DFT results

With a collision-limit estimate on r²SCAN-D4//PBE0-D3(BJ), we obtain for the gas-phase reaction ZrCl3(Me-amd) → ZrCl2(Me-amd) + Cl (Me-amd: N,N'-dimethylacetamidinato) (remark: not checked against measurements) an upper bound on log10(k∞/s⁻¹) at 200 °C of -35.0, an upper bound on log10(k∞/s⁻¹) at 300 °C of -26.0 and an upper bound on log10(k∞/s⁻¹) at 400 °C of -19.7.
With RPBE, we obtain for Ru at the coincidence interface of Cu(111) with N-terminated TiN(111) (one solute atom per 0.66 nm², matched at 4:3 surface cells, rotated by 30°, TiN strained by -2.4% and -2.4%) (remark: the same calculation in r2SCAN missed its lab check; an idealized interface, with no sites tried inside the TiN; the two sides sheared, so it depends on the coverage) a Rice-Wang change in work of separation per solute atom, solute on the TiN fracture surface (negative if embrittling) of 0.28 eV.
Calculations on the reaction Ru(EtCp)2 → C14H17Ru* + H* (by C-H scission; Ru(EtCp)2 = bis(ethylcyclopentadienyl)ruthenium) at a full inhibitor layer of trichloro(propyl)silane (bound by Si(nPr)Cl3 → SiC3H7Cl2* + Cl*; 2.0 per nm²) on bare Cu(111) (1.48 nm² cell) with rev-vdW-DF2//r²SCAN+rVV10 (remark: not checked against measurements; the inhibitors move aside, over an unknown barrier) yield a reaction energy from the separated reactants to the adsorbed products of 0.56 eV.
With HSE06 on r²SCAN geometries, we obtain for an O atom (bonded to 2 In and 2 Zn; 3.02 Å from the defect) at an O vacancy holding one H (charge +1; as H on metal; the missing O was bonded to 1 In and 3 Zn; nearest metals Zn at 1.9 Å, In at 1.9 Å, Zn at 2.1 Å, Zn at 2.6 Å and Zn at 3.3 Å) in amorphous In-Zn oxide (In:Zn = 1:1) (remark: such values missed their lab check; a learned potential made the glass) an electric quadrupole coupling constant C_Q of the O-17 nucleus of 3.76 MHz.
With r²SCAN+rVV10, we obtain for Nb on W's site beside N on Se's site in free-standing monolayer 2H-WSe2 (remark: such values missed their lab check) an acceptor level (0/-) above E_v of 0.69 eV, an acceptor level (0/-) below E_c of 1.01 eV, an ε(0/-1) − E_vac of -4.66 eV, a double acceptor level (-/2-) above E_v of 1.66 eV, a double acceptor level (-/2-) below E_c of 0.04 eV and an ε(-1/-2) − E_vac of -3.68 eV.
With DFT-HSE06, we obtain for free-standing 2H-MoS2 monolayer with As at the S site (remark: such sites, shapes and spins missed their lab check) a distance from As to the nearest Mo atom, charge state q = -1 of 2.54 Å and a Bader (QTAIM) charge of the As atom, q = -1 of -0.25 e.
Calculations on F on O's site in wurtzite ZnO in P63mc (in its lowest form at each charge) with DFT-HSE06 (remark: not checked against measurements) yield a relaxation volume in charge state +1 with the Fermi level at the valence band maximum of 6.0 Å³, a relaxation volume (charge state +1, electron reservoir at the CBM) of 8.6 Å³, a rate of change of the formation energy with equibiaxial tensile strain in (001), charge +1, Fermi level at the top of the valence band of -75 meV/% and a first derivative of the defect formation energy with respect to tensile strain, [100] uniaxial stress, q = +1, Fermi level pinned at the top of the valence band of -21 meV/%.
Calculations on gaseous RuF2(NH2)⁺ (triplet, cation of: amidodifluororuthenium) with ωB97X-D3(BJ) yield a central atom–ligand distance d(Ru–F) of 1.782 Å, a R_Ru–N of 1.780 Å, a θ_F-Ru-F of 141 degrees, a smallest F–Ru–N bond angle of 109 degrees and a θ_max(F–Ru–N) of 110 degrees.
With HSE06-D3(BJ)//r²SCAN+rVV10, we obtain for the reaction In* + F* + Hhfac(g) → In(hfac)* + HF(g) at a top In atom (originally bonded to 3 O and 3 F) on fluorinated bixbyite In2O3(111), with 3.4 F per nm² (1.78 nm² cell) (remark: not checked against measurements; a state may be metastable) a ΔE of ligand uptake of -0.07 eV.
Calculations on a proton bound to O at the 180° domain wall on (11-20) in R3c LiTaO3 (Y domain wall, defect in charge state +1 at fractional (0.625, 0.875, 0.25) of the non-polar rhombohedral parent cell, 81 Å² of wall area per defect) with r²SCAN+rVV10 (remark: not checked against measurements; the defect changes its form as the wall passes; uncorrected for its images' field, which can attract the wall) yield a domain-wall step barrier through the defect, easier direction of 0.091 eV, a barrier to the wall stepping through the defect in the less favorable direction of 0.140 eV, a highest overall energy barrier for domain-wall motion past the defect in the easier direction of 0.533 eV and an overall migration barrier of the domain wall past the defect in the harder direction of 0.595 eV.
With vdW-DF2, we obtain for tricarbonyl(2,3-dimethylbutadiene)ruthenium adsorbed on bare TiN(100) (undissociated, 0.86 molecules/nm²) (remark: the same calculation in r2SCAN+rVV10 missed its lab check) an E_ads (negative for stable adsorption) of -1.03 eV.
With transition-state theory on r²SCAN+rVV10, we obtain for MoOCl4 adsorbed on clean (001) surface of C54-TiSi2 (lateral cell area: 1.57 nm²) (remark: not checked against measurements; a lower, reacted state exists; the slab has a lower form) an Arrhenius activation energy of molecular desorption at 250 °C of 6.78 eV, a log10 of the frequency factor for molecular desorption in s⁻¹ at 250 °C of 18.6, a base-10 logarithm of the rate constant for desorption of the intact molecule in s⁻¹ at 150 °C of -62.1, a base-10 logarithm of the rate constant for desorption of the intact molecule in s⁻¹ at 250 °C of -46.6, a base-10 logarithm of the rate constant for desorption of the intact molecule in s⁻¹ at 350 °C of -36.2 and a base-10 logarithm of the rate constant for desorption of the intact molecule in s⁻¹ at 450 °C of -28.6.